Calculated properties

| Formula | Space group | Functional | Lattice constant a [Å] | Lattice constant b [Å] | Unit cell dimension c [Å] | D_calc [g/cm³] | Mean NN distance [Å] | Smallest interatomic separation [Å] |
|---|---|---|---|---|---|---|---|---|
| Co3Ni | Pmmn | r2SCAN meta-GGA | 3.997 | 4.965 | 4.269 | 9.231 | 2.450 | 2.448 |